DFT results

Within DFT (r2SCAN), Ca2Pd2Li (space group Immm) is found to have a density ρ of 4.648 g/cm^3, a ⟨d_NN⟩ of 2.770 Å, a unit-cell parameter a of 4.239 Å, a unit-cell parameter b of 5.790 Å, a unit-cell edge length c of 8.730 Å and a mean bond length between the Li site and its 4 nearest neighbours of 2.597 Å.
hexagonal ZnFrI3 (space group P63/mmc, No. 194) was studied in hybrid DFT (HSE06), where its density ρ equals 5.261 g/cm^3, its ⟨d_NN⟩ equals 3.125 Å, its unit-cell parameter a equals 8.351 Å, its unit-cell edge length c equals 6.995 Å and its average bond length from Zn to its 6 closest atoms equals 2.862 Å.
Ta2Co (space group I4/mcm) was studied in hybrid DFT (HSE06), where its formation enthalpy equals -0.1 eV per atom.
cubic CuTi3 (space group Pm-3n, No. 223) (on the lattice of Ti3Pd) was studied in hybrid DFT (HSE06), where its DOS within ~0.2 eV of E_F equals 0.598 states/eV per atom.
Sc3VN4 (space group Cmmm) was studied in DFT (PBEsol), where its magnetic moment per atom equals 0.1 μB per atom.
orthorhombic CuLa2AsS5 (space group Ima2, No. 46) was studied in hybrid DFT (HSE06), where its density ρ equals 5.037 g/cm^3, its ⟨d_NN⟩ equals 2.401 Å, its unit-cell parameter a equals 13.08 Å, its unit-cell parameter b equals 7.534 Å, its unit-cell edge length c equals 7.716 Å and its mean bond length between the As site and its 4 nearest neighbours equals 2.477 Å.
CuF3 (space group C2/m) was studied in r²SCAN+D3(BJ), where its V/N equals 12 Å^3/atom.
tetragonal SnCu6W (space group P4/mmm, No. 123) was studied in DFT (PBEsol) (remark: without LO-TO splitting), where its ω_max(Γ) equals 242 cm-1.
Within DFT (PBEsol), tetragonal B2NAs (space group P-4m2, No. 115) (-0.8% uniaxial strain along [001]) is found to have a V/N of 9 Å^3/atom.
Within PET-OMat-S+D3(BJ) (machine-learned potential), orthorhombic Sn3Si2Ge (space group Imm2, No. 44) (-1.5% biaxial strain in the (001) plane, other dimensions held) is found to have an elastic strain energy of 4.901 meV per atom and an average in-plane stress (tensile positive) of -1.988 GPa.
Within DFT (r2SCAN), TaZr3C4 (space group Pm-3m) (on the lattice of TaTi3C4) is found to have an electron-phonon resistivity at 300 K of 9 μΩ·cm.
Within MGGAC, trigonal Sc2Mg2S2Se3 (space group P-3m1, No. 164) is found to have a computed minimum vertical band gap of 2.444 eV.
hexagonal Ni2Ta (space group P6/mmm, No. 191) was studied in DFT (PBEsol), where its formation enthalpy equals -0.2 eV per atom.
Within DFT (PBEsol), monoclinic Ti4CN3 (space group P2/m, No. 10) is found to have a formation enthalpy of -1.5 eV per atom.
orthorhombic GePtS2Se2 (space group Imm2, No. 44) was studied in PET-OMat-S (machine-learned potential) (remark: without LO-TO splitting), where its ω_max(Γ) equals 324 cm-1.
NbVAl (space group Imma) was studied in optB86b-vdW, where its DOS within ~0.4 eV of E_F equals 0.911 states/eV per atom.
tetragonal Zn4MgTe5 (space group I-4m2, No. 119) was studied in DFT (PBEsol), where its Debye temperature Θ_D from the average sound velocity equals 212.1 K.
Within N12, trigonal Sn2PbS3 (space group P-3m1, No. 164) is found to have a V/N of 25 Å^3/atom.
RuNiGe2 (space group Fm-3m) was studied in DFT-LDA, where its DOS within ~0.2 eV of E_F equals 0.898 states/eV per atom and its ⟨v_F⟩ equals 3.701 10⁵ m/s.
Within DFT (PBEsol), orthorhombic ZnMg4O5 (space group Immm, No. 71) is found to have a bulk modulus B_0 of 166 GPa.
Within DFT (PBEsol), Ti4InC2Se (space group P-6m2) is found to have a bulk modulus B_0 of 153 GPa.
HgMgSe2 (space group Cm) (at 4 GPa) was studied in DFT (PBEsol), where its V/N equals 26 Å^3/atom.
Within MACE-MPA-0 (machine-learned potential), monoclinic Au4Rb5CsI2 (space group C2, No. 5) is found to have an aggregate shear-wave velocity V_S of 1.069 km s⁻¹ and a Debye temperature Θ_D from the average sound velocity of 98.41 K.
Within DFT (r2SCAN), hexagonal SiSn (space group P63mc, No. 186) (+2% biaxial strain in the (0001) plane, other dimensions held) (remark: without LO-TO splitting) is found to have an ω_max(Γ) of 343 cm-1.
rhombohedral InKCs2Cl6 (space group R-3, No. 148) was studied in TPSSh, where its computed minimum vertical band gap equals 4.861 eV.
Within DFT (PBEsol), monoclinic Cd2MgGe3As6 (space group C2, No. 5) is found to have a V/N of 25 Å^3/atom.
tetragonal PdRuSc2 (space group P4/mmm, No. 123) was studied in SevenNet-0 (machine-learned potential), where its elastic stiffness coefficient c44 equals 16.71 GPa, its polycrystalline Poisson's ratio ν (Hill average) equals 0.436, its polycrystalline longitudinal elastic wave velocity v_l equals 4.812 km s⁻¹, its aggregate shear-wave velocity V_S equals 1.621 km s⁻¹ and its Debye temperature Θ_D from the average sound velocity equals 212.1 K.
monoclinic Ta4W5 (space group C2/m, No. 12) was studied in MACE-MPA-0 (machine-learned potential), where its V/N equals 17 Å^3/atom.
Within DFT (r2SCAN), AuGeAs (space group R3m) is found to have a computed minimum vertical band gap of 1.463 eV.
Within DFT (PBEsol), rhombohedral GaCu3Sc2 (space group R-3m, No. 166) is found to have a DOS within ~0.2 eV of E_F of 0.680 states/eV per atom, a Hill shear modulus of 57.80 GPa, a modulus of elasticity (Hill average) of 148.7 GPa, an elastic stiffness coefficient c11 of 201.4 GPa, an elastic stiffness coefficient c12 of 71.00 GPa and an elastic stiffness coefficient c13 of 74.46 GPa.
cubic SrBaCsFrF6 (space group F-43m, No. 216) was studied in DFT (r2SCAN), where its electron band mass equals 0.45 m0.
orthorhombic AgHSe (space group Aem2, No. 39) (+3% biaxial strain in the (100) plane) was studied in DFT-LDA, where its V/N equals 18 Å^3/atom.